Formula & Symmetry & Case & Method & Remark & Result \\
\hline
Pu2Pt2In & P4/mbm & - & DFT (PBEsol) & not the ground state & lattice parameter along the a axis 7.553 Å; length of lattice vector c 3.775 Å \\
CeAl2Ge2 & P-3m1 & - & MACE-MPA-0 (machine-learned potential) & - & volume per atom 21.8 Å^3/atom \\
NbCoNiAl & F-43m & - & HISS & - & electronic DOS in a window of about ±0.4 eV centered on the Fermi energy 0.371 states/eV per atom; spin polarization near the Fermi level -3.28 %; maximum spin magnetic moment on a single atom 1.810 Bohr magnetons \\
NbMo8 & I4/mmm & neutral interstitial carbon atom (C(i)), 27-atom cell & r2SCAN+rVV10 & - & electronic DOS in a window of about ±0.4 eV centered on the Fermi energy 0.588 states/eV per atom \\
LaZr4Se8 & R-3m & sulfur atom occupying a selenium lattice site (S(Se)) (3-fold site), 1 in 16 & DFT (PBEsol) & - & substitutional energy -0.38 eV \\
Ta3CSe3 & R-3 & - & r2SCAN+D3(BJ) & - & lattice parameter along the a axis 5.707 Å; length of lattice vector c 27.21 Å; ρ 10.28 g/cm³; average distance from each atom to its closest neighbor 2.343 Å; average interlayer distance d 9.070 Å \\
ZrS2IBr & P-1 & - & DFT-LDA & doubtful: it includes the strain energy of another functional's geometry & ΔHf -1.49 eV atom⁻¹ \\
LaCo2As2 & I4/mmm & - & DFT (PBEsol) & - & electronic DOS in a window of about ±0.2 eV centered on the Fermi energy 0.542 states/eV per atom; spin polarization near the Fermi level -0.88 %; maximum spin magnetic moment on a single atom 0.789 Bohr magnetons \\